Crystal, Space group, Method, Formation energy [eV/atom]
RhTaO4, I41md, r2SCAN, -2.2